First-principles data

reaction Ru(MeCp)* → Ru(cyclo[C(CH2)CHCHCHCH])* + H* on Ru(0001) by rev-vdW-DF2 (remark: this method missed its lab check) → Ea from the adsorbed reactant 0.76 eV
loss of one F atom from adsorbed Al(CH3)F2 to the Mo(321) surface, leaving Al(CH3)F* and F* by RPBE//rev-vdW-DF2 → Ea from the adsorbed reactant 0.21 eV, transition-state energy referenced to the vapor-phase reactant -1.36 eV